Crystal	Symmetry	System	Theory	Remark	Result
amorphous Si3N4 with 4.3 F and 4.3 NH per nm²	-	etch step (*N)SiF3 + H(g) → *NH + SiF3(g) (H• breaking the last Si-N back bond, from the N side; once the site has reacted with 2 HF), at a site with one Si that starts bonded to F at 1.57, F at 1.58, F at 1.58 and N at 1.67 Å, whose 1.67 Å bond breaks, 1.16 nm² cell	r2SCAN+rVV10	one patch of a glass that a learned potential made; one site of one small amorphous model; the surface is metastable, as it has a lower form	Hirshfeld charge of the reacting Si atom (at the transition state) 0.51 e; Hirshfeld charge of the reacting H atom (at the transition state) 0.03 e
amorphous phase of InGaZnO4 (3 K/ps quench)	-	Ga atom (with a share of the trapped electrons; neighbours O at 1.86, 1.88 and 2.18 Å; nearest metal Zn at 2.44 Å; 1.67 Å from the defect) at an O vacancy holding one H (charge -1; as H on metal; the missing O was bonded to 1 In, 1 Ga and 2 Zn; nearest metals Ga at 1.7 Å, Zn at 1.9 Å, In at 2.4 Å, Zn at 2.5 Å and Ga at 3.5 Å)	DFT (r2SCAN)	such values missed their lab check; a learned potential made the glass; it may ionize in a larger cell; metals trap two of the electrons, and in HSE06 such forms are almost never as stable as charge +1	quadrupole coupling C_Q of ⁷¹Ga 32.2 MHz; field-gradient asymmetry η 0.57
N1 Ti1	-	niobium-for-titanium substitution (Nb_Ti)	DFT (r2SCAN)	not checked against measurements	relaxation volume 2.8 Å³; slope of the formation energy with tensile biaxial strain in the (001) plane -80 meV/%; slope of the formation energy with tensile strain under uniaxial stress along [100] -33 meV/%
Al1 N1	-	magnesium interstitial (Mg_i)	r2SCAN with HSE06 band edges	a further charge may be stable; a lower state may be missing; a charge may not be stable	highest stable charge 2 e; lowest stable charge 0.00 e
otherwise clean Si(001)-2×1 with an in-plane strain of −3.0%	-	reaction H* + H* → H2(g) (recombinative desorption) at the two atoms of one dimer (Si-H and Si-H), surface supercell of 2.22 nm²	HSE06-D3(BJ)//r2SCAN+rVV10	not checked against measurements	reaction energy (to the separated products) 1.98 eV; reaction energy (to the adsorbed products, before desorption) 1.87 eV; desorption energy of the gaseous product 0.11 eV
gaseous AsOCl	-	name: chlorooxoarsenic	ωB97M-V//ωB97X-D3(BJ)	-	As 4p share of the extra electron's orbital in the relaxed anion 68 %; O 2p share of the extra electron's orbital in the relaxed anion 24 %; Cl 3p share of the extra electron's orbital in the relaxed anion 5 %; root-mean-square radius of the extra electron's orbital in the relaxed anion 1.8 Å
monoclinic (P21/c) Hf0.5Zr0.5O2 with Sc on 6.25% of the cation sites and compensating vacancies on 1.56% of the O sites	-	stress-free, one quasi-random Hf15Zr15Sc2O63 cell	DFT (LDA)	-	mean static permittivity (at fixed strain) 18.1; lowest principal static permittivity (at fixed strain) 15.2; middle principal static permittivity (at fixed strain) 18.8; highest principal static permittivity (at fixed strain) 20.4
CsCl-type IrAl(110) under a thin melt-quenched SiO2 layer deposited with about 4 extra O atoms per nm²	-	layer of 41 atoms per nm², mean of 2 samples, 101 Å² surface cell	PBEsol + spin-orbit coupling + Boltzmann transport	the same calculation in r2SCAN missed its lab check on pure metals; a learned potential made the layer; a wider cell would probably scatter more	diffuseness 1 - p of electron scattering (share of drift momentum lost, 0 if specular) 0.400; added resistivity times thickness per surface of a thick film (averaged over current directions) 17.34 μΩ cm nm; added resistivity times thickness per surface of a thick film (current along [001]) 13.37 μΩ cm nm; added resistivity times thickness per surface of a thick film (current along [1-10]) 21.18 μΩ cm nm
gas-phase dissociation InCl2(dmp) → InCl2 + dmp	-	dmp: 3-dimethylaminopropyl	PBE0-D3(BJ)//ωB97X-D3(BJ)	not checked against measurements	bond dissociation energy at 0 K 3.39 eV
gaseous CuCl(thf)	-	name: chloro(tetrahydrofuran)copper	ωB97M-V//ωB97X-D3(BJ)	-	Cu 4s share of the extra electron's orbital in the fragmented anion 74 %; Cl 3p share of the extra electron's orbital in the fragmented anion 9 %; share of the extra electron's orbital in the fragmented anion that lies outside the free atoms' occupied shells 12 %; root-mean-square radius of the extra electron's orbital in the fragmented anion 2.2 Å
intermediate (INT) along the aqueous-phase pathway for Si–O bond breaking by the H2F3⁻ anion in the Si(OSiH3)3-OH cluster model of SiO2	-	3 further explicit waters, etchant at 1 mol/L, associative path; at this point: adduct	ωB97M-V/SMD//B3LYP-D4	-	Si-O Wiberg bond order (bond to the leaving group) 0.43; intrinsic atomic orbital charge on the central Si 1.91 e; intrinsic atomic orbital charge on the leaving O -0.72 e; Si-F Wiberg bond order (new bond) 0.47
CH3CCHC(CH3)O adsorbed on Al/Sc-terminated Al3Sc(111)	-	-	optB88-vdW//rev-vdW-DF2	the same calculation in rev-vdW-DF2 missed its lab check	formation energy (against CH4(g), H2O(g) and H2(g)) 3.26 eV
the reaction N2H4* → NH2NH* + H* on Ru(0001) precovered with 1.9 (EtCp) per nm²	-	1.59 nm² cell	RPBE//rev-vdW-DF2	not checked against measurements	reaction energy (each species adsorbed separately) -0.98 eV
Pca2_1 HfO2 (111) slab in vacuum (5 cation layers)	-	polar c direction, ε_∥ = -3% (biaxial), each 42 Å² cell carrying 1 extra OH⁻ on its positive surface and 1 extra H⁺ on its negative surface	r2SCAN+rVV10	not checked against measurements	surface energy (mean of both faces, relative to the equally strained crystal and free H2O at 0 K) 1.09 J/m²; energy relative to the bulk monoclinic (P21/c) phase without strain and free H2O at 0 K 418.9 meV per cation; energy of the equally strained crystal that it was cut from relative to the bulk monoclinic (P21/c) phase without strain 132.2 meV per cation
Si(001)-2×1 with H background coverage around the reaction site and one Ga surface atom at the nearest like site not bonded to that site	-	reaction SiH2Cl2(g) → SiH2Cl* + Cl* (dissociative adsorption) at the two atoms of one dimer (bare Si and bare Si), no H on Ga, 2.36 nm² surface cell	transition-state theory on rev-vdW-DF2//r2SCAN+rVV10	r2SCAN+rVV10 missed its lab check on barriers	log10 of the rate constant of crossing the barrier in s⁻¹ (from the adsorbed state, 800 °C) 11.3; log10 of the rate constant of crossing the barrier in s⁻¹ (from the adsorbed state, 1000 °C) 11.4
wurtzite AlN with In on 4.17% of the cation sites and Gd on 4.17% of the cation sites	-	stress-free, one quasi-random Al44In2Gd2N48 cell, single domain	r2SCAN+rVV10	this method missed its lab check	piezoelectric constant d33 5.8 pm/V; piezoelectric constant d31 -2.5 pm/V; piezoelectric constant d15 -3.2 pm/V; piezoelectric constant d33,f of a clamped film (along c) 4.29 pm/V
α-cristobalite SiO2(101) surface with 4.9 single silanols/nm²	-	etch step (*O)3SiF + CHF3(g) → (*O)2SiF2 + *OCHF2 (CHF3 breaking the Si-O back bond), in-plane cell area of 1.63 nm²	HSE06-D3(BJ)//r2SCAN+rVV10 with a CCSD(T) cluster correction	r2SCAN+rVV10 missed its lab check on barriers	activation barrier (from the adsorbed state) 3.18 eV; transition-state energy (relative to the separated reactants) 2.88 eV; reverse barrier 2.45 eV; overall barrier (largest rise from any state to a later one) 3.18 eV
polar orthorhombic (Pca21) HfO2 with Mg on 3.12% of the cation sites and compensating vacancies on 1.56% of the O sites	-	(111) film at -1% biaxial strain, one quasi-random Hf31MgO63 cell	r2SCAN+rVV10	-	density 10.400 g/cm³; effective polar phonon frequency 316 cm-1
amorphous In-Zn-O with In:Zn = 1:1	-	O atom (bonded to 3 In and 1 Zn; 2.04 Å from the defect) at interstitial H (charge -1; as a hydroxyl; nearest metals In at 2.6 Å, In at 2.6 Å, Zn at 2.7 Å, In at 2.7 Å and Zn at 2.7 Å)	DFT (r2SCAN)	such values missed their lab check; a learned potential made the glass; the structure isn't a minimum in HSE06; it may ionize in a larger cell; metals trap two of the electrons, and in HSE06 such forms are almost never as stable as charge +1; includes a lasting rearrangement of the glass	quadrupole coupling C_Q of ¹⁷O 4.41 MHz; field-gradient asymmetry η 0.60
WGe2	Pnma	r2SCAN structure, axes b < a < c	PBEsol + Boltzmann transport with a constant mean free path	the same calculation in r2SCAN missed its lab check	apparent carrier density from the size of the mean Hall coefficient at 295 K 0.805 ×10²² cm⁻³; Hall mobility at 295 K per nm of mean free path 1.28 cm²/(V s)
wurtzite AlN with Lu on 16.7% of the cation sites	-	stress-free, one quasi-random Al40Lu8N48 cell	hybrid DFT (HSE06)	-	static permittivity perpendicular to c (at fixed strain) 8.52; static permittivity along c (at fixed strain) 10.73
the aqueous equilibrium [TaO(OH)4(H2O)]⁻ + C3H4O4 ⇌ [TaO(C3H2O4)(OH)2(H2O)]⁻ + 2 H2O	-	ligand, in any protonation state: malonate	LC-ωPBE-D3(BJ)/SMD//B3LYP-D4 with no outer waters	not checked against measurements, and ωB97M-V/SMD's mean absolute error on binding constants is 8.1 log units	log10 of the equilibrium constant at 25 °C 13.2
InBr3(CO)(g) dissociating to InBr3(g) and CO(g)	-	-	PBE0-D3(BJ)//ωB97X-D3(BJ)	not checked against measurements	bond dissociation energy at 0 K 0.31 eV
Ba1 In2 Ir1	Cmcm, No. 63	structure optimized with r2SCAN, axes chosen so that b > c > a	PBEsol + Boltzmann transport with a constant mean free path	not checked against measurements	transverse orbital magnetoresistance Δρ/ρ (averaged over three axes, with field times mean free path at 100 T nm) 2.9 %; transverse orbital magnetoresistance Δρ/ρ (averaged over three axes, with field times mean free path at 1000 T nm) 64 %; longitudinal orbital magnetoresistance Δρ/ρ (averaged over three axes, with field times mean free path at 100 T nm) 1.2 %; longitudinal orbital magnetoresistance Δρ/ρ (averaged over three axes, with field times mean free path at 1000 T nm) 21 %